1. rhombohedral Ba4Pd9Ag4 (space group R-3m, no. 166): r²SCAN magnetic moment 0.00 Bohr magnetons per atom
2. Lu2Ru2Al (space group Immm): r²SCAN magnetic moment 0.00 Bohr magnetons per atom
3. rhombohedral CuRh3Te6 (space group R-3, no. 148): r²SCAN magnetic moment 0.00 Bohr magnetons per atom
4. hexagonal Ba3SrTa2O9 (space group P6_3/m, no. 176): r²SCAN magnetic moment 0.00 Bohr magnetons per atom
5. Cr3TcRu5Ge3 (space group P3m1): GGA-PBEsol (remark: the magnetic order is undecided) magnetic moment 0.00 Bohr magnetons per atom
6. cubic K2BiTaO6 (space group Fm-3m, no. 225): r2SCAN+rVV10 magnetic moment 0.00 Bohr magnetons per atom
7. rhombohedral Sr3EuRhO6 (space group R-3c, no. 167): r²SCAN magnetic moment 0.00 Bohr magnetons per atom
8. rhombohedral GeNF (space group R-3m, no. 166): r2SCAN+D4 magnetic moment 0.00 Bohr magnetons per atom
9. AcOSe (space group Cmce): r²SCAN magnetic moment 0.00 Bohr magnetons per atom
10. orthorhombic LiMg2AlO4 (space group Cmmm, no. 65): r²SCAN magnetic moment 0.00 Bohr magnetons per atom
11. orthorhombic SrMgF4 (space group Cmc2_1, no. 36): r²SCAN magnetic moment 0.00 Bohr magnetons per atom
12. Ti(HPO3)2 (space group P-3m1): r2SCAN+rVV10 magnetic moment 0.00 Bohr magnetons per atom
13. orthorhombic CaHfO3 (space group Cmcm, no. 63): r²SCAN magnetic moment 0.00 Bohr magnetons per atom
14. BeTiN2 (space group P-3m1): r2SCAN+rVV10 magnetic moment 0.00 Bohr magnetons per atom
15. monoclinic LuTeCl (space group C2/m, no. 12): vdW-DF-cx magnetic moment 0.00 Bohr magnetons per atom
16. tetragonal MnClF (space group P4/mmm, no. 123): r2SCAN+rVV10 magnetic moment 0.00 Bohr magnetons per atom